| formula | symmetry | case | method | nearest-neighbor distance averaged over all atoms [angstrom] | avg. 1NN shell distance (Nb site) [angstrom] |
|---|---|---|---|---|---|
| Nb6FeSb2 | P-62m | lattice fixed to that of Zr6FeSb2 | r2SCAN | 2.801 | 3.145 |